Computed values

## C6H12O6Re2S2 (P-1), at 8 GPa
TASK results
computed smallest direct gap: 1.644 eV